Simulation summary

rVV10 gives SnMoVTiS8 (space group P2/m) (remark: doubtful: the cell and its end members may not have kept one structure) an energy of mixing ΔE_mix (reference states: TiV2SnS8 and TiMo2SnS8, both in space group P2/m) of -1.972 meV per atom.